At the r2SCAN linear response level, BiCuO3 [R3c] shows a magnon bandwidth by linear response of 389 meV, a Curie-Weiss temperature by linear response of -668 K and a magnon speed by linear response of 133.0 km/s.

According to r²SCAN, the Li-Sr-Ga compound Li8Sr2Ga9 [R-3m, rhombohedral] has a volume of 18.7 Å³/atom.

According to r2SCAN+rVV10, TlPbF3 (thallium lead fluoride) [P4/nmm, tetragonal] has an energy of formation of -2.29 eV/atom.

According to an optimally tuned hybrid, NaAlSiS4 [I-4, tetragonal] has a theoretical band gap of 6.24 eV.

According to r²SCAN, CuMnF4 (copper manganese fluoride) [C2/m, monoclinic] has a density of 4.42 g/cm³, an energy above competing phases of -17 meV/atom and a cohesive energy of 4.15 eV/atom.

According to r²SCAN, TlGdTe2 (thallium gadolinium telluride) [R-3m, rhombohedral] has a largest atomic moment of 7.03 μB, a magnetisation of 0.00 T and a lead of parallel spins over the best other order of -3 meV per magnetic atom.

At the an optimally tuned hybrid (PBE-based, with a spin-orbit correction) level, Ti2GeO6 [C2] shows a theoretical excess of the least direct gap over the band gap, by the optimally tuned hybrid of 0.04 eV.

At the PBE level, Ca2YTaO6 (calcium yttrium tantalum oxide) [P21/c, monoclinic] shows a density of 5.55 g/cm³, an energy above competing phases of 6 meV/atom and a cohesive energy of 6.67 eV/atom.

According to r2SCAN+rVV10, vacancy-ordered double perovskite rubidium hexabromoplatinate has a volume of 30.8 Å³/atom.

At the PBEsol level, Na2FeRhO6 (sodium iron rhodium oxide) [R3, rhombohedral] (remark: the magnetic order is undecided) shows a net moment of 0.10 μB/atom.

According to PBE, V3B2 (vanadium boride) [P4/mbm, tetragonal] has a net moment of 0.00 μB/atom.

At the r²SCAN level, Rb3Ag(CN)2 [P-3m1, trigonal] shows an energy of formation of -0.18 eV/atom.